{"formula": "monoclinic BaLaFeSnO6", "sg": "#7", "case": "non-spin-polarized", "xc": "HSE06 hybrid DFT", "theoretical energy band gap [eV]": 0.00}
{"formula": "monoclinic HfVSe3Te", "sg": "#6", "case": "(001)-layered antiferromagnetic order", "xc": "HSEsol", "theoretical energy band gap [eV]": 0.00}
{"formula": "trigonal K2LiTiCl6", "sg": "#164", "xc": "PBEsol0", "theoretical energy band gap [eV]": 3.20}
{"formula": "orthorhombic C2Cl4N3Bi", "sg": "#63", "xc": "DFT-LDA", "theoretical energy band gap [eV]": 0.00}
{"formula": "orthorhombic NbPt", "sg": "#62", "xc": "HSE06 hybrid DFT", "theoretical energy band gap [eV]": 0.00, "experimental value": "NbPt (phase not stated): band gap 0 eV (a metal, no gap)"}
{"formula": "hexagonal Hg3S2Te", "sg": "#186", "xc": "ωB97X", "theoretical energy band gap [eV]": 3.39}
{"formula": "tetragonal SrCdW2O8", "sg": "#82", "xc": "DFT-LDA", "theoretical energy band gap [eV]": 2.82}
{"formula": "cubic AuZnAs", "sg": "#215", "xc": "r2SCAN meta-GGA", "theoretical energy band gap [eV]": 0.00}
{"formula": "tetragonal Ca2TeSe2", "sg": "#139", "case": "constrained to the Ba2TeSe2 lattice", "xc": "PBE0", "theoretical energy band gap [eV]": 1.76}
{"formula": "orthorhombic TiVCr2N4", "sg": "#47", "case": "at a pressure of 6 GPa", "xc": "TASK", "theoretical energy band gap [eV]": 0.00}
{"formula": "hexagonal V2SiAs2S2", "sg": "#187", "xc": "HSE06 hybrid DFT", "theoretical energy band gap [eV]": 0.00}
{"formula": "hexagonal HgTe", "sg": "#194", "xc": "HSE06 hybrid DFT", "remark": "doubtful: it relaxed to a cell whose proportions differ from the given one's by over 8%", "theoretical energy band gap [eV]": 0.00, "experimental value": "HgTe (phase not stated): band gap 0.0 eV (zero-gap material)"}